First-principles data

We ran r²SCAN on MgMnO4 [P-1] and found that its total magnetic moment per atom is 0.17 μB per atom. We ran PBEsol on Zr4SnB2N2 [P-6m2] and found that its total magnetic moment per atom is 0.00 μB per atom. We ran r²SCAN on Cu3RuO6 [No. 148] and found that its total magnetic moment per atom is 0.10 μB per atom. When Tl4Hf3O12 [No. 2] is calculated with PBEsol, the total magnetic moment per atom is 0.00 μB per atom. We ran r²SCAN on CaCoGe [No. 129] and found that its total magnetic moment per atom is 0.00 μB per atom. We ran r2SCAN+U on Fe2(SeO3)2(SeO4) [No. 15] and found that its total magnetic moment per atom is 0.00 μB per atom. When Y7BeIr16O48 [No. 157] is calculated with r²SCAN (remark: the magnetic order is undecided), the total magnetic moment per atom is 0.10 μB per atom. When Mo3O4 [No. 141] is calculated with r2SCAN+U (remark: the magnetic order is undecided), the total magnetic moment per atom is 0.00 μB per atom. We ran r²SCAN on CsPt8Si8 [P-1] and found that its total magnetic moment per atom is 0.00 μB per atom. We ran r²SCAN on Mg3Cr2O9 [No. 11] and found that its total magnetic moment per atom is 0.00 μB per atom. When LiScMg7Zn [No. 129] is calculated with r²SCAN (remark: the magnetic order is undecided), the total magnetic moment per atom is 0.07 μB per atom. We ran r2SCAN+U on Rb2CoWTe2O12 [No. 12] and found that its total magnetic moment per atom is 0.00 μB per atom.